crystal; system; functional; remark; IR intensity gain per cell, expressed as a single line of equal peak height [km/mol]
bare Si(001)-2×1; gain peak (mostly the symmetric Si-H stretch of SiH2 bonded to C and Ge) in the infrared difference spectrum (after less before, reacting groups only, field normal to the surface, 20 cm-1 line width) of the step SiH3CH3(g) → SiH2CH3* + H* (at neighbouring atoms of two dimers in one row (bare Ge and bare Ge)), simulation cell of 2.4 nm²; r²SCAN+rVV10; "not checked against measurements; the product may have lower forms"; 29